At the WC level, Mo_{Ti} in cubic TiAl₃ (site fraction 1/8) (remark: doubtful: it includes the strain energy of another functional's geometry) shows a substitution energy of 1.22 eV.
At the r²SCAN level, Ta7NbAu4 in I4mm shows a density of 16.80 g/cc, a mean NN distance of 2.825 Å, a unit-cell edge length a of 4.754 Å, a lattice constant c of 18.78 Å, a mean bond length at the Nb site for 14-fold coordination of 3.049 Å and a mean bond length at the Ta site for 14-fold coordination of 3.039 Å.
At the PBEsol level, the (11-20) face of rhombohedral CuGeAsSe in R3m, rhombohedral (5.9 Å thick film) shows a γ_surf of 0.56 J/m2.
According to HSE06, Vac_{Hf}× (site 3 of 3) in trigonal Hf₃Zr₂TaN₆ in P3m1, trigonal (calculated in a cell of 48 atoms) has a N(E) within ~0.4 eV of EF of 0.185 states/eV per atom.